Calculated properties

compound, space group, theory, modulus of elasticity in shear [GPa], Young's modulus [GPa], Poisson's ratio ν, crystal density [g/cm3], bulk modulus (K) [GPa], universal anisotropy factor AU
CsSnSb (cesium tin antimonide), P63mc, r2SCAN+rVV10, 14.1, 35.5, 0.26, 5.08, 24.7, 0.13
ZnVP2O7, P-1, r2SCAN+U, 59.1, 154, 0.30, 3.95, 125, 1.1
Ta8Ru, I4/mmm, r²SCAN, 64.3, 175, 0.36, 16.4, 216, 0.06
K2CeSc2Se6 (potassium cerium scandium selenide), C2/m, r2SCAN+rVV10, 20.3, 51.0, 0.25, 4.07, 33.6, 0.82
Ti3VC4 (titanium vanadium carbide), I4/mmm, r²SCAN, 205, 494, 0.20, 5.14, 277, 0.01
Sr6AgIn5, Cmmm, r²SCAN, 16.8, 42.7, 0.27, 5.09, 30.8, 2.3
Ho3PON4, I4/mcm, r²SCAN, 131, 321, 0.23, 9.49, 195, 0.11
ordered Mg0.75Hg0.25Te, P-43m, r2SCAN+rVV10, 13.0, 35.2, 0.35, 4.83, 39.5, 1.0